With r2SCAN, we obtain for an O vacancy near the interface of SiO₂ on the ±c polar faces of 4H-SiC (3.5 Å into the amorphous SiO2 from interface 1, the Si face, (0001), of 4H-SiC against SiO2, total charge 0, reaction: Si-Si + a free H atom → Si• + H-Si, or a bridge of H) (remark: one path at one site in one model; not checked against measurements) a saddle-point energy relative to the neutral site and a free H atom of 0.24 eV.